Simulation summary

optB88-vdW//rev-vdW-DF2 gives the reaction Ru(C2H5)Cp(CO)2* → Ru(CH3CH)Cp(CO)2* + H* on Ru(0001) precovered with 7.5 CO per nm² (1.59 nm² cell) (remark: the same calculation in rev-vdW-DF2 missed its lab check on clean surfaces' barriers) an Ea from the adsorbed reactant of 0.48 eV, an Ea,app (from the gas-phase reactant) of -1.81 eV and a transition-state destabilisation relative to the clean surface, both energies referenced to the gas (positive = less stable) of 0.49 eV.
HSE06 gives Ta(Hf)-Al(Zr) in HfZrO4 in Pc (polar orthorhombic phase, Hf and Zr in alternate (001) planes, charge +1, spin 1/2, about C1 symmetry, nucleus: Zr with 7 O at 2.04 to 2.48 Å, 2.48 Å from the atom with the most spin) (remark: not checked against measurements; a lower, rearranged state exists) a quadrupolar coupling constant of ⁹¹Zr of -38.7 MHz and an EFG asymmetry parameter η of 0.54.
r²SCAN ΔSCF predicts that an Al atom (bonded to 3 O at 1.73 to 1.78 Å and 1 N at 1.84 Å; bonded to the added N; 3.0 Å into the amorphous Al2O3 from the electrode's outer plane) at N on O's site (1.2 Å outside the electrode's outer plane) in a stack of W(110)/a-Al2O3/W(110) MIM structure with 6.2 added oxygen atoms per nm² (remark: atoms' shifts narrowly missed their lab check; one small model of the interface; the stack has a lower, rebuilt form; the shift's zero is unsure by a few tenths of an eV; the frozen core made Al's shifts 12% off in test molecules) has an Al 2p core-level shift relative to the mean binding energy 3 to 5.5 Å from the metal in defect-free amorphous Al2O3 of -1.17 eV.
LDA predicts that Sc,F-codoped polar orthorhombic Hf0.5Zr0.5O2 (Pca2₁) with Sc on 3.12% of cation sites and F on 1.56% of anion sites (stress-free, single Zr16Hf15ScO63F special quasirandom structure, lowest-barrier path found without constraints for polarization reversal in 32 formula units) (remark: not checked against measurements) has a polarization switching barrier of 54.4 meV per formula unit.
PBEsol predicts that diffusion of the pair of substitutional Ru and a vacancy on Al sites along the (112)[1-10] symmetric tilt grain boundary in θ-CuAl2 (remark: not checked against measurements; the defect's lowest form includes an antisite, and might come apart) has an E_seg relative to the same defect in bulk CuAl2 (negative = bound) of -2.79 eV.
LAK on r²SCAN geometries gives an O atom (bonded to 2 In and 2 Zn; to 2 In and 1 Zn without the defect; 2.65 Å from the defect) at interstitial H (charge -1; as H on metal; nearest metals In at 1.9 Å, Zn at 2.0 Å, In at 2.2 Å, In at 3.0 Å and In at 3.4 Å) in amorphous In-Zn oxide (In:Zn = 1:1) (remark: such values missed their lab check; a learned potential made the glass; usually not the lowest form at this charge; includes a lasting rearrangement of the glass) a ¹⁷O QCC (C_Q) of 1.57 MHz.
HSE06 gives V(Si)-P(Si) in ZrSiO4 in I4_1/amd (charge 0, spin 1/2, about Cs symmetry, nucleus: O with 1 O at 1.30 Å and 2 Zr at 2.15 to 2.85 Å, with the most spin, mean of 2 alike) a ¹⁷O principal hyperfine coupling constant (smallest in magnitude) of 40.5 MHz, an intermediate-magnitude principal value of the ¹⁷O hyperfine tensor of 47.8 MHz, an oxygen-17 hyperfine interaction tensor eigenvalue farthest from zero of -217 MHz and a core correction A1c to the ¹⁷O Fermi-contact hyperfine coupling of 72.9 MHz.
HISS + one-dimensional multiphonon theory with HSE06 coupling predicts that Be(Ga) in beta-Ga2O3 (Ga site in a shell of 4 O, mean radius 1.84 Å, charge states +1 and 0 with net moments of 2 μB and 1 μB respectively) (remark: the same atoms are lower as another defect; the host also self-traps holes; such values missed their lab check badly, and real capture can be far faster) has a direct non-radiative multiphonon capture cross-section for holes at 300 K, defect initially in charge state 0 of 9.7e-16 cm².
HSE06-D3(BJ)//r²SCAN+rVV10 predicts that the reaction SnCl2(g) + H* → SnHCl2* (insertion in a surface bond) at a surface Si atom on H/Si(111) (slab area 1.15 nm² per cell) (remark: not checked against measurements) has an energy barrier relative to the adsorbed reactants of 1.47 eV, a transition-state energy relative to the separated reactants of 0.81 eV, an activation barrier for the reverse reaction of 1.51 eV and a maximum cumulative rise in energy from any state to a later one on the reaction profile, net of any dips of 1.47 eV.
rev-vdW-DF2 predicts that the reaction Pt(CH3)2(CO)2* → Pt(CH2)(CH3)(CO)2* + H* on Si-terminated PtSi(011) (axes b < a < c) precovered with 2.5 H per nm² (1.58 nm² cell) has a TS C···H distance (bond cleavage) of 1.57 angstrom, a magnitude of the TS imaginary frequency with the slab atoms held fixed of 1248 1/cm, a q_ads(TS), net Bader charge of -1.21 e and a ΔE_ZPE‡ for the forward reaction of -0.16 eV.
HISS + transition-state theory with a kT/h prefactor predicts that a Si DB backed by three Si atoms near the Si(001)/SiO2 interface (0.7 Å into the Si from interface 2, total charge 0, reaction: Si-H + H2O → Si-OH + H2) (remark: one path at one site in one model; not checked against measurements) has a log10(kf/s⁻¹) with zero-point energy correction at 125 °C of -8.4, a log10(kf/s⁻¹) with zero-point energy correction at 400 °C of 0.5, a log10 of the ZPE-corrected reverse rate constant in s⁻¹ at 125 °C of -12.4 and a log10 of the ZPE-corrected reverse rate constant in s⁻¹ at 400 °C of -1.8.
HSE06 on r²SCAN geometries predicts that an O atom (neighbours In at 2.17 Å (which has 5 O), In at 2.20 Å (5 O), In at 2.29 Å (5 O), In at 2.45 Å (5 O); 2.4 Å from the defect) at an O vacancy (charge +2; the missing O was bonded to 3 In; nearest metals In at 2.5 Å, In at 2.6 Å, In at 2.6 Å, In at 3.4 Å and In at 3.4 Å) in amorphous In-Zn oxide (In:Zn = 5:1) (remark: such values missed their lab check; a learned potential made the glass) has a ¹⁷O QCC (C_Q) of 2.76 MHz and an EFG asymmetry parameter η of 0.59.
LAK on r²SCAN geometries predicts that a Zn atom (bonded to 4 O; 1.86 Å from the defect) at an O vacancy (charge +2; the missing O was bonded to 4 Zn; nearest metals Zn at 1.9 Å, Zn at 2.0 Å, Zn at 2.1 Å, Zn at 2.9 Å and Zn at 3.3 Å) in amorphous ternary oxide containing indium and zinc in a mole ratio of 1 to 5 (remark: such values missed their lab check; a learned potential made the glass) has a zinc-67 quadrupolar coupling C_Q of 15.2 MHz.
r2SCAN gives an O atom (of a hydroxyl; neighbours Ga at 1.92 Å (which has 4 O), In at 2.17 Å (6 O), In at 2.46 Å (6 O); H at 0.998 Å; 1.0 Å from the defect) at interstitial H (charge +1; as a hydroxyl; nearest metals Ga at 2.5 Å, In at 2.6 Å, Ga at 2.6 Å, In at 2.7 Å and In at 2.8 Å) in In-Ga-Zn oxide (amorphous, 3:2:1 metal atomic ratio) (remark: such values missed their lab check; a learned potential made the glass) a ¹⁷O QCC (C_Q) of -4.39 MHz and an EFG asymmetry parameter η of 0.45.
r²SCAN ΔSCF predicts that a Zn atom (neighbours O at 1.89, 1.95 and 2.09 Å; H at 1.61 Å; nearest metal Zn at 2.89 Å; 1.61 Å from the defect) at interstitial H (charge -1; as H on metal; nearest metals Zn at 1.6 Å, Zn at 1.6 Å, Ga at 3.0 Å, Zn at 3.5 Å and Zn at 3.6 Å) in amorphous ternary oxide containing gallium and zinc in a mole ratio of 1 to 2 (remark: not checked against measurements; a learned potential made the glass; usually not the lowest form at this charge; includes a lasting rearrangement of the glass; without the cell's charged background, about 0.2 eV higher per unit of positive charge) has a Zn 2p core-level binding energy shift relative to the Zn average in the defect-free film of -0.02 eV.
HSE06//r²SCAN+rVV10 gives one nickel atom adsorbed on the bare (0001) face of β-phase Si3N4 (remark: the same calculation in r2SCAN+rVV10 missed its lab check on barriers; the program warned about an electronic state; functionals disagree on its spin; the surface is metastable, as it has a lower form) a surface migration energy by the hopping mechanism, easiest direction of 1.090 eV.
r²SCAN ΔSCF on r²SCAN+rVV10 geometries gives an N atom (bonded to 2 C and As; one of 2 alike) of intact adsorbed As(NMe2)3 on clean Cu(111) (surface concentration Γ = 1.14 nm⁻²) (remark: not checked against measurements) an initial-state part of the N 1s shift (relative to N bonded to 2 C and As in gaseous As(NMe2)3, after adding the adsorbate-free surface's work function) of 2.01 eV.
r²SCAN + Boltzmann transport with a constant mean free path gives Nb7B4C4 in Immm (r2SCAN-optimized geometry with lattice parameters a < b < c) (remark: this method missed its lab check; so anisotropic that a polycrystal's value can lie far from the mean) an ordinary RH at 295 K (H ∥ a, low-field limit, negative if electron-like) of -6.86 ×10⁻¹⁰ m³/C, an ordinary low-field Hall coefficient RH for B ∥ b at 295 K (negative for electrons) of -7.22 ×10⁻¹⁰ m³/C, a 295 K low-field ordinary Hall coefficient (B along c, electrons negative, holes positive) of -2.69 ×10⁻¹⁰ m³/C and an ordinary ⟨RH⟩ (295 K, B → 0, orientation average) of -5.59 ×10⁻¹⁰ m³/C.
PBEsol ΔSCF on r²SCAN+rVV10 geometries predicts that a Cr atom (in C4CrO4; bonded to 4 C, and to 3 Rh of the surface) of reacted Cr(CO)6 (split into C4CrO4 (on Rh) and 2 × CO (on Rh)) on clean Rh(111) (surface concentration Γ = 1.01 nm⁻²) (remark: its lab check passed, but had no case like this; its calibration, in a metal, may not carry over; other products may be lower; less sure for a transition metal in a compound) has a Cr 2p3/2 binding energy (referenced to the Fermi level, calibrated to one measured line) of 573.88 eV.
r2SCAN gives an extra O atom in amorphous Ru50Ti50 (mean over cells, without zero-point energy) (remark: not checked against measurements; for H in metallic glasses such barriers are mostly above the measured ones; a learned potential made the glass) an Ea per atom for permeation from triplet O2(g) of -2.56 eV and an Ea,diff of 1.88 eV.
DD-RSH-CAM predicts that Au(i) in monoclinic HfO2 in P2_1/c (remark: this charge state isn't settled) has an Au–Hf nearest-neighbour bond length for charge -5 of 2.50 angstrom.
LC-ωPBE-D3(BJ)/SMD//B3LYP-D4 predicts that the aqueous oxidation of the Si-H bond of SiH(OH)2-H by H2O2 (3 further explicit waters, etchant at 1 mol/L, one-step oxidation) (remark: this method missed its lab check; the change with temperature is unreliable) has a per-bond log10 TST rate (rate in s⁻¹) for 1 M etchant at T = 80 °C of -7.9.
HSE06 ΔSCF on r²SCAN+rVV10 geometries predicts that a surface Al atom (bonded to 3 O, and to C of the adsorbate; 0.1 Å below the adsorbate-free surface's top heavy atom) beside reacted InMe3 (split into C2H6In (on O) and CH3 (on Al)) on bare amorphous Al2O3 (coverage 0.90 per nm²) (remark: its lab check passed, but had no case like this; one small patch, and a learned potential made the glass; its calibration, in a metal, may not carry over; other products may be lower) has an EB(Al 2p3/2) (adsorbate-free surface E_vac = 0, calibrated to one experimental line) of 79.04 eV.
ωB97M-V/C-PCM//B3LYP-D4 predicts that the aqueous oxidation of the Si-Ge bond of SiH3-GeH3 (a cluster model of SiGe) by ClO⁻ (3 further explicit waters, etchant at 1 mol/L, an alternative to the lowest path found, multistep oxidation) (remark: this method missed its lab check; the vibrations don't confirm a saddle; only the oxidant's O transfer was searched, and its Cl transfer may be much faster; ωB97M-V's barriers for Ge and SiGe are far above those from measured etch rates) has a Δ‡G at 25 °C (greatest increase from the reactants or any preceding local minimum) of 57.3 kJ mol⁻¹.
r2SCAN gives the (001) surface of CuAu in P4/mmm (L10 structure, 17.9 Å slab, relaxed in the 1×1 cell, cut between atomic planes 1.79 Å apart, with Cu outermost on one side and Au on the other, on the side cut with Au outermost, for the outermost Au atom) an outward displacement from the ideal bulk position of -0.02 angstrom, a displacement parallel to the surface from the ideal bulk site of 0.00 angstrom, a Bader charge of -0.22 e and a minimum Au-Cu distance of 2.667 angstrom.
HSE06 gives N(O)-Al(Ge) in α-quartz GeO2 in P3_121 (charge 0, spin 1, about C1 symmetry, nucleus: Al with 3 O at 1.70 to 1.71 Å and 1 N at 1.97 Å, part of the defect, 1.97 Å from the atom with the most spin) a ²⁷Al CQ of 17.5 MHz, an EFG asymmetry parameter η of 0.26, a net unpaired spin inside the atomic Voronoi polyhedron of -0.002 electrons, a l = 0 projected spin population in the atom's PAW sphere of -0.003 electrons, a p-orbital spin population in the atom's PAW sphere of -0.006 electrons and a d-orbital spin population in the atom's PAW sphere of 0.001 electrons.
r2SCAN predicts that a single interstitial Nb atom in a-TaC (relaxation started from the biggest holes in the network, averaged over sites) (remark: a learned potential made the glass) has a Bader charge of Nb at its equilibrium site of 1.29 e, a Bader atomic volume of Nb in the relaxed resting position of 13.7 Å³, a magnetic moment of Nb at its equilibrium site of 0 μB and an equilibrium distance between Nb and the closest atom of 2.17 angstrom.
optB88-vdW//rev-vdW-DF2 predicts that the elementary step CH3N(CH)CH2* + * → CH3NCH2* + CH* on Al-terminated Ni2Al3(10-11) (remark: not checked against measurements) has a reaction energy with each species adsorbed separately of -1.46 eV.
HSE06 gives an O vacancy holding one H in amorphous Sn-Zn oxide (Sn:Zn = 1:2) (Fermi level at the conduction band minimum (CBM), statistics over 12 possible electron trap sites) (remark: a learned potential made the glass; not checked against measurements) a sites stable in the +1 charge state, as a share of all sites of 92 % and a sites stable in the -1 charge state, as a share of all sites of 8 %.
ωB97X-D3(BJ) predicts that gaseous W(HCOO)(CH3)5 has a dipole moment of 0.72 D.
r²SCAN-D4//ωB97X-D3(BJ) gives the gas-phase ligand exchange Ga(CH3)3 + SiF4 → Ga(CH3)2F + SiF3CH3 (remark: not checked against measurements) an activation enthalpy at 298 K relative to the separated reactants on the singlet surface of 60.9 kJ mol⁻¹.
r²SCAN on r²SCAN+rVV10 geometries gives the adsorbed product of the step O-H* + Mn(EtCp)2 → O-Mn(EtCp)* + EtCpH on α-cristobalite SiO2(101) slab with single (Q3) silanols at a coverage of 4.9 nm⁻² (surface concentration Γ = 0.61 nm⁻²) (remark: the product may have lower forms) an adsorbate-induced vacuum level shift relative to the adsorbate-free surface of -0.09 eV.